Compound	Space group	System	Theory	Result
triclinic In12C2P3N	#1	+1.2% biaxial strain in the (001) plane	GGA-PBEsol	atomic volume 20 Å³ per atom
rhombohedral Ni2Te3	#166	at 4.5 GPa	PBEsol+DMFT	largest long-lived d-shell local moment in the paramagnetic state 0.030 Bohr magnetons; largest unscreened (instantaneous) d-shell local moment 0.892 Bohr magnetons
tetragonal Zr2WAl	#123	on the lattice of Ti2WAl	PET-MAD-S 1.6 (machine-learned potential)	B_0 208 GPa
tetragonal GdAgOS	#129	-	MACE-MPA-0 (machine-learned potential)	lowest optical-branch frequency at the BZ center (negative for an imaginary mode) -26.86 cm^-1